First-principles data

CoNiRe$_{4}$Sn$_{6}$ (space group Immm) was studied in HSE03 (remark: doubtful: the cell and its end members may not have kept one structure), where its energy of mixing ΔE$_{mix}$ (reference states: Re$_{2}$CoSn$_{3}$ and Re$_{2}$NiSn$_{3}$, both in space group Cmmm) equals -15.46 meV per atom.